Calculated properties

Formula & Space group & System & Method & Theoretical smallest direct gap [eV] \\
\hline
CsPbBr$_{3}$ & I4/mcm, tetragonal & (100) slab, thickness t = 7.9 Å & PBE & 2.608 \\